trigonal ScCuS<sub>2</sub> (space group P3m1), -1.6% strain applied along the [0001] axis | DFT-PBEsol | energy relative to the unstrained cell 1.969 meV/atom | uniaxial stress, positive in tension -2.142 GPa
hexagonal PCl<sub>3</sub> (space group P6<sub>3</sub>) | DFT (LDA) | theoretical band gap 3.8 eV
tetragonal ScCoO<sub>3</sub> (space group P4mm), at a pressure of 3 GPa | DFT-PBEsol | lattice constant a 3.389 Å | lattice constant c 4.618 Å | density 4.754 g/cm³ | mean distance to the nearest neighbour 1.890 Å | mean distance from the Co site to its 6 nearest neighbours 1.985 Å
monoclinic BiSbS<sub>3</sub> (space group Cm) | PBE+D3(BJ) | mean distance from the S site to its first shell of neighbours 2.822 Å
Sm2S3 (space group Pnma) | HSEsol | net magnetic moment 2.0 μB/atom
zinc-blende InP (space group F-43m), -1% biaxial strain in the (001) plane | DFT-PBE | density 4.607 g/cm³ | mean distance to the nearest neighbour 2.575 Å | shortest distance from P to its first shell of neighbours 2.575 Å | longest distance from P to its first shell of neighbours 2.575 Å | strain normal to the (001) plane 1.047 %; vs experiment: unstrained InP (F-43m): density = 4.79 g/cm³ (theoretical density)
trigonal KMgNiO<sub>6</sub>I (space group P312), under biaxial strain of +3.6% in the (0001) plane | PBEsol+U | net magnetic moment 0.2 μB/atom
monoclinic Tb<sub>2</sub>MnCo<sub>11</sub>P<sub>7</sub> (space group Pm) | DFT-PBE | lattice constant a 9.020 Å | lattice constant b 3.586 Å | lattice constant c 9.028 Å | β of the conventional cell 120.0 °
Li4PCl (space group R-3m), -1% biaxial strain in the (0001) plane | revPBE+D3(BJ) | theoretical smallest direct gap 0.922 eV
tetragonal SnGeO<sub>2</sub> (space group P4/nmm) | HSE06@PBE | theoretical band gap 1.5 eV
VRu2O6 (space group C2/c) | DFT-r2SCAN | net magnetic moment 0.2 μB/atom
tetragonal Sr<sub>2</sub>ZrMnO<sub>6</sub> (space group P4/mmm) | CHGNet 0.3.0 (machine-learned potential) | shear modulus (Hill average) 64.59 GPa | Young's modulus (Hill average) 167.0 GPa | elastic constant C11 240.4 GPa | elastic constant C12 70.25 GPa | elastic constant C13 78.19 GPa | elastic constant C33 276.2 GPa